First-principles data

According to PBE+D3(BJ), rutile GeO2 (P42/mnm) (started as rutile) (remark: doubtful: it includes the strain energy of another functional's geometry) has a ΔE relative to Pbcn of -32.58 meV atom⁻¹.
According to r²SCAN, TiO2(B) (remark: doubtful: it includes the strain energy of another functional's geometry) has a ΔE relative to Pbcn of -2.12 meV atom⁻¹.
At the SevenNet-l3i5 (machine-learned potential) level, ZrO2 (P4_2/nmc, #137) shows a ΔE relative to Pbcn of -13.19 meV atom⁻¹.
At the GGA-PBE level, In2O3 (Pnma, #62) shows a ΔE relative to Pbcn of 176.1 meV atom⁻¹.
At the GGA-PBE level, ilmenite-type MgSiO3 shows a ΔE relative to Pbcn of 107.2 meV atom⁻¹.
At the GGA-PBEsol level, AlTaO4 (C2/m, #12) shows a ΔE relative to Pbcn of 3.10 meV atom⁻¹.